DFT results

compound; space group; system; method; remark; result
gas-phase silylation Mo(CH2CHCH2)Cp(CO)2 + Si2Cl6 → Mo(SiCl3)Cp(CO)2 + SiCl3CH2CHCH2; -; -; r2SCAN-D4//ωB97X-D3(BJ); not checked against measurements; activation enthalpy at 298 K relative to the separated reactants on the singlet surface 188.0 kJ/mol
bare WC(0001), ending in W; -; ordered monolayer of the phosphonic acid C4H11O3P (R-PO(OH)2 → RPO3H* + ½ H2, R = butyl), 3.9 molecules per nm², 2 per cell; rev-vdW-DF2; this kind of calculation missed its lab check; monolayer height, measured from the uncoated surface's highest atom to the molecules' highest atom with H omitted 7.0 Å
equilibrium [Co(H2O)6]³⁺ + C10H12N2O8⁴⁻ ⇌ [Co(C10H12N2O8)]⁻ + 6 H2O in aqueous solution; -; ligand, in any protonation state: ethylenediaminetetraacetate; r2SCAN-D4/SMD//B3LYP-D4 with no outer waters; "the same calculation in ωB97M-V/SMD missed its lab check; the method's mean absolute error on like measurements is 10.1 log units"; log10 of the association constant at 25 °C 90.0
monoclinic ZrO2; P21/c; Cl on O's site next to Hf on Zr's site, charge 0, spin 1/2, on the O site with 3 Zr at a mean 2.09 Å, about C1 symmetry, nucleus: Zr with 7 O at 2.06 to 2.29 Å, 3.12 Å from the atom with the most spin; PBEsol on HSE06 geometries; "hardly checked against measurements for such a metal; the orbital term is left out, and may be large; the isotropic part lacks core polarization"; ⁹¹Zr dipolar hyperfine term T (A∥ = a_iso + 2T) -6.53 MHz
adsorbed CHC(O)CCHC on Ir(100); -; -; rev-vdW-DF2; this method missed its lab check; formation energy E_f with respect to gaseous CH4, H2O and H2 5.00 eV
glassy In2O3; -; O atom (bonded to 4 In at 2.13 to 2.29 Å) (the lower in coupling of 2 such), defect-free, quenched sample 7; DFT-r2SCAN; "such values missed their lab check; a learned potential made the glass"; "¹⁷O C_Q -1.99 MHz; electric field gradient asymmetry parameter 0.73"
antipolar o-phase of Hf0.5Zr0.5O2 with space group P 2_1/b 2_1/c 2_1/a (Pbca); -; clamped to the polar phase's (011) plane at -1% biaxial strain, in its own lowest orientation, one quasi-random Hf16Zr16O64 cell; DFT-r2SCAN; not checked against measurements; theoretical bandgap energy 4.54 eV
α-Ga2O3; R-3c; Ca on Ga's site; DD-RSH-CAM; "the carriers may be the host's own; a charge may not be stable; a further charge may be stable; this method missed its lab check"; max. stable charge state q 2 e
an extra Mo atom in amorphous Na2Si2O5; -; charge +3, mean over cells' lowest sites; DFT-r2SCAN; "this method missed its lab check; a learned potential made the glass"; distance between Mo and the closest atom 2.05 Å
α-quartz GeO2; -; Al(Ge)-Va(O) complex, charge 0, spin 1/2, about C1 symmetry, nucleus: Al with 4 O at 1.69 to 1.97 Å, part of the defect, 4.35 Å from the atom with the most spin; r2SCAN on HSE06 geometries; the isotropic part lacks core polarization; "isotropic ²⁷Al HFCC -0.10 MHz; ²⁷Al dipolar hyperfine coupling b (A_∥ = a_iso + 2b) 0.30 MHz"
reaction Ti(N(CH3)2)2Cl2(g) + 2 Si3H8(g) → TiSi2(s) + 2 CH3NCH2(g) + 2 SiH3Cl(g) + 2 H2(g) + 2 SiH4(g); -; -; r2SCAN+rVV10//rev-vdW-DF2; this method missed its lab check, putting depositions too far uphill; "ZPE-uncorrected reaction energy (electronic energies only) 2.68 eV; Gibbs reaction energy at 200 °C, all gases at 1 bar each -0.45 eV; Gibbs reaction energy at 300 °C, all gases at 1 bar each -1.00 eV; Gibbs reaction energy at 400 °C, all gases at 1 bar each -1.55 eV"
H adatom on I-precovered, Si-terminated Mo3Si(110) (5.9 I/nm²); -; 1.35 nm² cell; optB88-vdW//rev-vdW-DF2; the same calculation in rev-vdW-DF2 missed its lab check on clean surfaces; "energy of formation from H2(g) 0.02 eV; change in adsorption energy relative to the clean surface (positive = weaker binding) 0.05 eV"